Simulation summary

gas-phase ligand exchange Sc(Me-amd)Cp2 + AlCl3 → Sc(Me-amd)CpCl + AlCpCl2, Me-amd: N,N'-dimethylacetamidinate by ωB97X-D3(BJ) -> distance between the newly bonded Sc and Cl atoms in the first product 2.34 angstrom, Sc–Cl Mayer bond order in the first product (new bond) 0.99, first product's Hirshfeld charge on scandium 0.47 e, new Al–C bond length in the second product 2.19 angstrom, Mayer bond index for the Al-C bond formed in the second product 2.18, Hirshfeld charge of the aluminum atom in the second product 0.46 e